Computed values

Ca2V2O7 [C2/m]; HSE06, of the electrons alone, at long wavelengths; birefringence Δn 0.057; optical refractive index 1.802
Al2SrO4 [C2]; r2SCAN, of the electrons alone, at long wavelengths; birefringence Δn 0.020; optical refractive index 1.659; vs measured: Al2SrO4 (P21): refractive index = 1.663 (at 589 nm, greatest principal value)